When a free-standing 0.84 nm diameter [111] nanowire of CoAl (Pm-3m) (24 atoms per repeat, as Al12Co12) is calculated with RPBE on rescaled PBEsol geometries, the maximum atomic magnetic moment is 0.90 μ_B, the minimum atomic magnetic moment m_min (negative when opposite to the largest moment) is -0.02 μ_B and the summed site magnetic moments Σm_i per 24-atom cell is 7.62 μ_B.
When the reaction 4/3 Al(N(CH3)2)3(g) + 1/2 [RhCl(CO)2]2(g) → RhAl(s) + 1/3 AlCl3(g) + 4 CH3NCH2(g) + 2 CO(g) + 2 H2(g) is calculated with CCSD(T) with measured sublimation enthalpies and rev-vdW-DF2's formation energy of the solid, the enthalpy of reaction at 298 K is 3.14 eV.